Computed values

vdW-DF-cx predicts that LiAgGa2Se3Te [P1, no. 1] has a CBM effective mass of 0.14 m₀. LDA gives Sc2InAlN4 [R-3m, no. 166] a CBM effective mass of 0.53 m₀. rMS-RPBEl predicts that Au3Al2GaSe6 [C2/m, no. 12] has a CBM effective mass of 0.14 m₀. PBEsol predicts that CsAcSe2 [P63/mmc, no. 194] has a CBM effective mass of 0.53 m₀. r2SCAN gives Cs2Zn3Zr2S8 [P-1, no. 2] (remark: doubtful) a CBM effective mass of 1.56 m₀. PBEsol+U gives MgCdZnO3 [P3m1, no. 156] a CBM effective mass of 0.17 m₀. OFR2 gives InB4N5 [Imm2, no. 44] a CBM effective mass of 0.51 m₀. PBEsol gives LiZrRhPb [F-43m, no. 216] a CBM effective mass of 2.63 m₀. r2SCAN+D3(BJ)-ATM gives AgHgPTe4 [Pc, no. 7] a CBM effective mass of 0.11 m₀. vdW-DF3-opt1 predicts that Pb3HgSe2Te2 [P3m1, no. 156] has a CBM effective mass of 0.10 m₀. r2SCAN predicts that Cd2Be2SSe3 [P3m1, no. 156] has a CBM effective mass of 0.20 m₀. WC predicts that Ba3Pb2SnS6 [C2] has a CBM effective mass of 0.37 m₀. r2SCAN+D3(BJ) predicts that La2YScO6 [R3, no. 146] (remark: doubtful) has a CBM effective mass of 1.73 m₀. HSE06 predicts that Fr2MnI6 [Fm-3m, no. 225] has a CBM effective mass of 0.39 m₀. r2SCAN gives RbScSnBr6 [P312] (remark: doubtful) a CBM effective mass of 8.26 m₀. HSE06 gives Be5Se2Te3 [I-4m2] a CBM effective mass of 0.39 m₀.